Computed values

Q: What does DD-PBE0 on HSE06 geometries give for the Al_Hf–Nb_Hf center in monoclinic hafnium(IV) oxide (#14) (charge -1, spin 1/2, about C1 symmetry, nucleus: Hf with 7 O at 2.03 to 2.25 Å, 3.38 Å from the atom with the most spin)?
A: The integrated spin magnetization in the atom's Voronoi volume is 0.005 electrons.